Simulation summary

- monoclinic Ni5Au2 (space group C2/m, #12), biaxially strained by -3% in the (001) plane: DFT (PBE) density of states within about 0.2 eV of the Fermi energy 1.584 states/eV per atom, spin polarization near the Fermi level -75.57 %, max. atomic spin moment m_s 0.544 Bohr magnetons, strain energy E_s 14.80 meV atom⁻¹, average of the two in-plane principal stresses (tension taken as positive) -6.139 GPa
- cubic NbCo (space group Pm-3m, #221), uniaxially strained by +0.5% along [111]: AM05 magnetic moment per atom 0.00 μ_B/atom
- ordered WSe1.5S0.5, two-dimensional (2D) nanosheet: GFN1-xTB (tight binding) average electron effective mass 0.46 m_0
- trigonal LaNdO3 (space group P3m1, #156), biaxially strained by +0.8% in the (0001) plane: DFT-LDA max. atomic spin moment m_s 2.806 Bohr magnetons, strain energy E_s 1.383 meV atom⁻¹, average of the two in-plane principal stresses (tension taken as positive) 1.981 GPa